r²SCAN ΔSCF on r²SCAN+rVV10 geometries gives a surface Al atom (bonded to F and 3 O, and to C of the adsorbate; 1.5 Å below the adsorbate-free surface's top heavy atom) beside intact adsorbed GaMe3 on amorphous Al₂O₃ surface with F at an areal density of 7.2 atoms/nm² (adsorption density 0.90 nm⁻²) (remark: its lab check passed, but had no case like this; one small patch, and a learned potential made the glass; the surface is metastable, as it has a lower form; at best metastable, as a reacted form is lower; a bond of the surface opens) an aluminum 2p3/2 core-electron binding energy shift (ΔCEBE) from the same level in the substrate of 0.75 eV, an initial-state Al 2p3/2 chemical shift referenced to the substrate signal of 0.80 eV and a final-state contribution to the Al 2p3/2 core-level shift relative to the substrate peak of -0.05 eV.

RPBE ΔSCF on r²SCAN+rVV10 geometries gives a surface Al atom (bonded to 6 Ru and 2 Al, and to Hf of the adsorbate; 0.3 Å below the adsorbate-free surface's top heavy atom) beside intact adsorbed HfCl4 on bare RuAl(110) surface (adsorption density 1.00 nm⁻²) (remark: its lab check passed, but had no case like this; at best metastable, as a reacted form is lower) an aluminum 2p3/2 core-electron binding energy shift (ΔCEBE) from the same level in the substrate of -0.42 eV.